Simulation summary

Task: estimate the DFT-HSE06 result for a two-dimensional structure of VS2 (vanadium disulfide).
Answer: E_vac − E_VBM 6.70 eV

Q: What does DFT-r2SCAN give for a sheet of Ti2S3Se (+1% uniaxial strain along a shortest lattice vector)?
A: The E_vac − E_VBM is 6.52 eV.